Cl₆FeK₃Na (space group C2/m, #12) | HSE | sizes of the largest moments within atomic spheres (Fe) 3.63 μB